We ran rev-vdW-DF2 on S substituting for Se beside an empty Se site in the other Se sublayer of an unsupported 2H-WSe2 monolayer (remark: such values missed their lab check) and found that its (0/-1) level relative to the valence band maximum is 1.50 eV, its (0/-1) level's depth below the conduction band minimum is 0.10 eV and its (0/-1) charge transition level relative to the vacuum level is -3.81 eV.
We ran harmonic transition-state theory on optB88-vdW//rev-vdW-DF2 on the elementary step Ru(CH2C(CH)CH2)(CO)3* → Ru(CO)3* + CH2C(CH)CH2* over Al–Ru-terminated RuAl(110) (remark: the same calculation in rev-vdW-DF2 missed its lab check on barriers; the barrier may be far too high, as the path may not begin at the reactant's lowest pose) and found that its 300 °C reverse rate constant per site at unit coverages, log10(k/s⁻¹) is 9.6.
When tetragonal (P42/nmc) Hf0.5Zr0.5O2:Sc,Cl with Sc at a cation-site fraction of 6.25% and Cl at an anion-site fraction of 3.12% (stress-free, one quasi-random Hf15Zr15Sc2O62Cl2 cell) is calculated with PBEsol (remark: the same calculation in r2SCAN+rVV10 missed its lab check; the tetragonal cell is distorted, and is tetragonal only on average), the energy difference from the polar Pca2_1 phase, E − E(Pca2_1) is 37.1 meV per formula unit.
When the reaction H(g) → H(surface) on clean Si0.5Ge0.5(100)-p(2×2) with asymmetric dimers after uptake of 6.5 H/nm² (1.23 nm² cell) is calculated with RPBE//r2SCAN+rVV10 (remark: r2SCAN+rVV10 missed its lab check on metals; one random arrangement of the alloy), the mean reaction energy between zero coverage and this coverage is -2.89 eV.
We ran harmonic transition-state theory on optB88-vdW//rev-vdW-DF2 on the reaction MoOCl3* → MoCl3* + O* on Mo(110) precovered with 8.0 Cl per nm² (1.12 nm² cell) (remark: the same calculation in rev-vdW-DF2 missed its lab check on clean surfaces' barriers; the layer rearranges into a higher form than its reference, and a lower one may exist; may be too fast, as any rise to the separated fragments isn't counted) and found that its log10(k1/s⁻¹), forward step, T = 200 °C is 3.8, its log10(k1/s⁻¹), forward step, T = 300 °C is 5.4, its log10(k1/s⁻¹), forward step, T = 400 °C is 6.5 and its base-10 logarithm of the reaction probability per incident gas molecule at 300 °C, if not blocked by the layer is -7.3.
We ran PW6B95-D3(BJ)//ωB97X-D3(BJ) on the reactant complex of the gas-phase ligand exchange NbH2Cl3 + AlH3 → NbH3Cl2 + AlH2Cl (singlet) (remark: not checked against measurements) and found that its enthalpy at 298 K with respect to the infinitely separated reactants is -143.1 kJ/mol.
We ran DD-PBE0 on HSE06 geometries on a scandium-on-magnesium substitution complexed with a vacancy on the magnesium sublattice in rock-salt magnesium oxide (charge +1, spin 1, about C2v symmetry) (remark: HSE06, which gave the structure, may spread the hole too far) and found that its net spin magnetization summed over all Mg sites is -0.03 electrons, its net spin magnetization summed over all O sites is 2.03 electrons and its net spin magnetization summed over all Sc sites is 0.00 electrons.
When the band of the antisymmetric Hf-O stretch of O bonded to two Hf (one mode per cell) at the reacting site after the step O-HfCl3* + H2O → O-HfCl2(OH)* + HCl (earlier: HfCl4 binds at O-H and loses Cl as HCl) on OH-terminated amorphous HfO2 (6.7 OH nm⁻²) (1.2 nm² cell) is calculated with r2SCAN+rVV10 (remark: such values missed their lab check in r2SCAN+rVV10; one small patch, and a learned potential made the glass; the product may have lower forms), the harmonic normal-mode frequency is 796 cm⁻¹ and the harmonic wavenumber ν̃ of the deuterated analogue (D instead of H) is 792 cm⁻¹.